[HSE06] β-trisilicon tetranitride, Si antisite on the N site, charge +2, spin 1/2, on the N site with 3 Si at a mean 1.73 Å, about C1 symmetry, nucleus: N with 3 Si at 1.71 to 1.74 Å, 2.97 Å from the atom with the most spin: principal ¹⁴N hyperfine value (smallest in size) = 8.38 MHz, principal ¹⁴N hyperfine value (middle in size) = 8.53 MHz, principal ¹⁴N hyperfine value (largest in size) = 19.7 MHz, core-polarization part of the isotropic ¹⁴N hyperfine coupling = -3.58 MHz